First-principles data

Q: What does DD-PBE0 on HSE06 geometries give for the (V_{Si} + Oᵢ) complex in c-Si (charge +1, spin 1/2, about C2v symmetry, nucleus: Si with 4 Si at 2.35 Å, 3.86 Å from the atom with the most spin, mean of 2 alike) (remark: the isotropic part lacks core polarization)?
A: The ²⁹Si Fermi contact term is -7.73 MHz and the ²⁹Si anisotropic hyperfine parameter b (with A∥ = a + 2b) is 0.63 MHz.